Calculated properties

Ba₃Zn₂In₄ [C2/m] by r²SCAN => electrons per atom (filled shells, Ba 5p) 6.0, band centre from the Fermi level (filled shells, Ba 5p) -13.99 eV, electrons per atom (filled shells, Zn 3d) 10, band centre from the Fermi level (filled shells, Zn 3d) -7.46 eV, electrons per atom (filled shells, In 5s) 1.4, band centre from the Fermi level (filled shells, In 5s) -5.34 eV
TiMnGa [P6₃/mmc] by r²SCAN => electrons per atom (filled shells, Ga 4p) 2.8, band centre from the Fermi level (filled shells, Ga 4p) -2.79 eV
Sr5(BO3)3Br [C2221] by r²SCAN => electrons per atom (filled shells, B 2p) 1.0, band centre from the valence band top (filled shells, B 2p) -3.99 eV, electrons per atom (filled shells, O 2p) 5.1, band centre from the valence band top (filled shells, O 2p) -2.34 eV, electrons per atom (filled shells, Br 4p) 5.7, band centre from the valence band top (filled shells, Br 4p) -2.20 eV
ZnFeO(BO₃) [Pmc2₁] by r²SCAN+U => electrons per atom (filled shells, O 2p) 5.1, band centre from the valence band top (filled shells, O 2p) -3.49 eV
Y2NiIr3Ga4 [P-4m2] by r²SCAN => electrons per atom (filled shells, Ga 4s) 1.1, band centre from the Fermi level (filled shells, Ga 4s) -7.29 eV, electrons per atom (filled shells, Ga 4p) 2.2, band centre from the Fermi level (filled shells, Ga 4p) -3.61 eV
NaCo2As3O10 [P-1] by r²SCAN+U => electrons per atom (filled shells, O 2p) 5.0, band centre from the valence band top (filled shells, O 2p) -3.50 eV
LaSc3Ag4 [P4/mmm] by r²SCAN => electrons per atom (filled shells, Ag 4d) 9.7, band centre from the Fermi level (filled shells, Ag 4d) -5.26 eV
Ba₂CaAlGe₂ [Ibam] by r²SCAN => electrons per atom (filled shells, Ge 4p) 3.9, band centre from the Fermi level (filled shells, Ge 4p) -2.18 eV
YRhPt₂Ge₂ [P3̄m1] by r²SCAN => electrons per atom (filled shells, Ge 4s) 1.4, band centre from the Fermi level (filled shells, Ge 4s) -9.75 eV, electrons per atom (filled shells, Ge 4p) 2.9, band centre from the Fermi level (filled shells, Ge 4p) -4.29 eV
ZrTiCo [P4/nmm] by r²SCAN => electrons per atom (filled shells, Zr 4d) 3.2, band centre from the Fermi level (filled shells, Zr 4d) -1.73 eV, electrons per atom (filled shells, Ti 3d) 2.9, band centre from the Fermi level (filled shells, Ti 3d) -1.79 eV, electrons per atom (filled shells, Co 3d) 7.9, band centre from the Fermi level (filled shells, Co 3d) -1.95 eV
Ba₃Fe₂TiO₉ [P3̄m1] by r²SCAN+U => electrons per atom (filled shells, O 2p) 5.1, band centre from the Fermi level (filled shells, O 2p) -2.00 eV
BaAu₄As₂ [C2/m] by r²SCAN+rVV10 => electrons per atom (filled shells, Ba 5p) 6.0, band centre from the Fermi level (filled shells, Ba 5p) -13.76 eV, electrons per atom (filled shells, Au 5d) 9.6, band centre from the Fermi level (filled shells, Au 5d) -4.49 eV, electrons per atom (filled shells, As 4s) 1.8, band centre from the Fermi level (filled shells, As 4s) -11.05 eV
Zr₅In₃Ga [P6₃/mcm] by r²SCAN => electrons per atom (filled shells, Ga 4s) 1.1, band centre from the Fermi level (filled shells, Ga 4s) -6.42 eV, electrons per atom (filled shells, Ga 4p) 2.2, band centre from the Fermi level (filled shells, Ga 4p) -2.43 eV
CuHg₂GaSe₄ [I4̄] by r²SCAN+rVV10 => electrons per atom (filled shells, Ga 4p) 1.7, electrons per atom (filled shells, Se 4p) 4.8, band centre from the Fermi level (filled shells, Se 4p) -3.32 eV
ScRh₃ [I4/mmm] by r²SCAN => electrons per atom (filled shells, Sc 3d) 1.8, band centre from the Fermi level (filled shells, Sc 3d) -2.58 eV, electrons per atom (filled shells, Rh 4d) 8.3, band centre from the Fermi level (filled shells, Rh 4d) -2.56 eV
Y₂TiNbGe₂ [P4̄m2] by r²SCAN => electrons per atom (filled shells, Y 4d) 2.0, band centre from the Fermi level (filled shells, Y 4d) -1.79 eV, electrons per atom (filled shells, Ti 3d) 2.8, band centre from the Fermi level (filled shells, Ti 3d) -1.20 eV, electrons per atom (filled shells, Nb 4d) 4.4, band centre from the Fermi level (filled shells, Nb 4d) -1.55 eV
V₄Pt₂CN [P3̄m1] by r²SCAN => electrons per atom (filled shells, V 3d) 3.8, band centre from the Fermi level (filled shells, V 3d) -2.79 eV, electrons per atom (filled shells, Pt 5d) 8.9, band centre from the Fermi level (filled shells, Pt 5d) -3.92 eV, electrons per atom (filled shells, C 2p) 3.3, band centre from the Fermi level (filled shells, C 2p) -4.75 eV
ScMoB4 [Immm] by r²SCAN => electrons per atom (filled shells, Sc 3d) 2.0, band centre from the Fermi level (filled shells, Sc 3d) -3.95 eV, electrons per atom (filled shells, Mo 4d) 5.1, band centre from the Fermi level (filled shells, Mo 4d) -3.73 eV, electrons per atom (filled shells, B 2p) 2.5, band centre from the Fermi level (filled shells, B 2p) -5.35 eV
Y₆InAs₂Se₃ [C2/m] by r²SCAN+rVV10 => electrons per atom (filled shells, Y 4d) 2.0, electrons per atom (filled shells, In 5s) 1.2, band centre from the Fermi level (filled shells, In 5s) -5.59 eV, electrons per atom (filled shells, In 5p) 2.5, band centre from the Fermi level (filled shells, In 5p) -1.25 eV, electrons per atom (filled shells, As 4s) 1.5
TiTe [P-6m2] by r²SCAN => electrons per atom (filled shells, Ti 3d) 3.1, band centre from the Fermi level (filled shells, Ti 3d) -1.93 eV, electrons per atom (filled shells, Te 5s) 1.7, band centre from the Fermi level (filled shells, Te 5s) -12.59 eV, electrons per atom (filled shells, Te 5p) 4.4, band centre from the Fermi level (filled shells, Te 5p) -4.35 eV
SrBiO(BO₃) [C2/m] by r²SCAN => electrons per atom (filled shells, O 2p) 5.0, band centre from the valence band top (filled shells, O 2p) -2.44 eV
NiCu₃Al₄ [P4/mmm] by r²SCAN => electrons per atom (filled shells, Ni 3d) 9.0, band centre from the Fermi level (filled shells, Ni 3d) -2.68 eV, electrons per atom (filled shells, Cu 3d) 9.7, band centre from the Fermi level (filled shells, Cu 3d) -4.61 eV, electrons per atom (filled shells, Al 3p) 2.5, band centre from the Fermi level (filled shells, Al 3p) -4.89 eV
UAm3O7 [Cmcm] by r²SCAN+U => electrons per atom (filled shells, Am 5f) 6.2, band centre from the valence band top (filled shells, Am 5f) -1.07 eV, electrons per atom (filled shells, O 2p) 4.7, band centre from the valence band top (filled shells, O 2p) -4.40 eV
Sc₃RuRh₂Ga₃ [P6̄2m] by r²SCAN => electrons per atom (filled shells, Sc 3d) 1.8, band centre from the Fermi level (filled shells, Sc 3d) -2.19 eV, electrons per atom (filled shells, Ru 4d) 7.5, band centre from the Fermi level (filled shells, Ru 4d) -2.19 eV, electrons per atom (filled shells, Rh 4d) 8.4, band centre from the Fermi level (filled shells, Rh 4d) -2.60 eV